Computed values

formula	space group	case	method	remark	result
clean β-Ga2O3(010) surface	-	surface Ga atom (bonded to 3 O, and to C of the adsorbate; 0.1 Å above the adsorbate-free surface's top heavy atom; one of 2 alike) beside reacted AlMe3 (split into C2H6Al (on Ga and O) and CH3 (on Ga)), surface coverage 0.73 nm⁻²	r²SCAN on r²SCAN+rVV10 geometries	the surface is metastable, as it has a lower form; other products may be lower	ground-state QTAIM charge of Ga 1.68 e; Ga Bader charge (core-hole state, incl. hole charge) 2.04 e; initial-state Ga 2p3/2 CLS range over like atoms (max − min) 0.08 eV
wurtzite GaN	P63mc	Sc on Ga's site next to interstitial H, charge +1, atom: Ga with 4 N at 1.91 to 2.05 Å, 2.1 Å from the defect	r²SCAN	-	Ga Bader charge q (ground state) 1.60 e; Δq_Bader(Ga) relative to the pristine bulk -0.01 e